1. tetragonal Ni6CuAgGa4 (space group I4/mmm): PBEsol V/N 12.0 Å³/atom
2. TlGaSeTe (space group P-6m2): r²SCAN+D3(BJ) density ρ 6.589 g cm⁻³, ⟨d_NN⟩ 2.665 Å, unit cell dimension a 4.068 Å, c-axis lattice parameter 16.91 Å, mean distance d_avg of the 4 nearest atoms from the Tl site 2.838 Å
3. rhombohedral NaRuS3 (space group R-3): HSE06 calculated energy band gap 0.00 eV
4. AuNCO (space group Pm): HSE06 calculated energy band gap 1.35 eV
5. tetragonal CdCu (space group P4/mmm): r²SCAN D(E) averaged from about 0.2 eV below to about 0.2 eV above E_F 0.244 states/eV per atom, Fermi velocity averaged over the Fermi surface 14.33 10⁵ m/s
6. UCoSb (space group F-43m): LDA (remark: doubtful: the cell isn't fully relaxed) calculated energy band gap 0.00 eV
7. trigonal ordered Mg0.125Cd0.5Zn0.375Se (space group P3m1): PBEsol E_form -0.66 eV/atom
8. tetragonal CuAlS2 (space group P42/m): r²SCAN B_0 14 GPa [measured: CuAlS2 (chalcopyrite, I-42d): bulk modulus 99 GPa]
9. monoclinic RbSbF4 (space group C2), on the lattice of CsSbF4: mBJ (remark: doubtful) CBM effective mass 1.83 m_0
10. fcc Rh, +2.4% uniaxial strain along [111]: GFN1-xTB (tight binding) elastic strain energy 6.473 meV per atom, uniaxial stress (tension positive) 5.333 GPa
11. cubic Cr3Co (space group Pm-3n): LDA D(E) averaged from about 0.2 eV below to about 0.2 eV above E_F 1.836 states/eV per atom, largest atomic spin magnetic moment 0.000 μ_B, spin polarization P close to the Fermi level -5.59 %
12. tetragonal MoCo4Ga3 (space group P4/mmm): PET-OMat-S (machine-learned potential) lowest optical-branch frequency at the BZ center (negative for an imaginary mode) 89.77 cm-1
13. orthorhombic ordered MgHfSb0.5As0.5 (space group Cmcm), +1% biaxial strain in the (001) plane: r²SCAN+D3(BJ)-ATM V/N 21.6 Å³/atom
14. rhombohedral Sr2OsBiO6 (space group R-3): MACE-MPA-0 (machine-learned potential) B_0 123 GPa
15. orthorhombic Mn3Co4Al (space group Cmmm), Cmmm order with 33% unlike pairs: r²SCAN V/N 11.4 Å³/atom
16. rhombohedral NaScO2 (space group R-3m), on the lattice of NaYbO2: HSE06 ⟨d_NN⟩ 2.281 Å, mean distance d_avg of the 6 nearest atoms from the Sc site 2.193 Å